DFT results

1. Ni5Pt7 (P-1): DFT-r2SCAN occupation n_3d per Ni atom 8.7, band center ε_3d − EF of occupied Ni states -2.15 eV, occupation n_5d per Pt atom 9.0, band center ε_5d − EF of occupied Pt states -3.71 eV
2. orthorhombic Ca2GeS4 (Fddd): r²SCAN+rVV10 convex hull distance ΔE_hull 53 meV/atom, E_coh per atom 4.53 eV/atom, density 2.70 g/cc; vs observed: Ca2GeS4 (orthorhombic, Pnma): density 2.58 g/cm³
3. orthorhombic Co2Sc6Ge (Immm): DFT-r2SCAN σ_abs/V for a small spherical nanoparticle in water at λ = 400–700 nm 14 μm²/μm³, σ_abs/V for a small spherical nanoparticle in water at λ = 700–1350 nm 4.6 μm²/μm³
4. monoclinic Bi2Ba6AsS (P21/c): r²SCAN+rVV10 heat of formation -1.39 eV/atom
5. tetragonal Mo3Ta2 (P4/mmm): DFT-r2SCAN width of the hyperbolic frequency range 0.00 eV, average interband contribution to Im(ε) in the 800–2500 nm range 32
6. monoclinic AgTl3Rb3Cl8 (C2/m): DFT-HSE06 theoretical energy band gap 0.96 eV
7. rhombohedral LuRbPo2 (R-3m): r²SCAN+rVV10 electron effective mass m* 0.46 m_0
8. monoclinic CaGeP2 (C2/c): DFT-r2SCAN mh* (∥ b) 1.2 m_0, mh at 5° to the (100) plane normal 1.7 m_0, hole effective mass at 5° from the c axis 2.6 m_0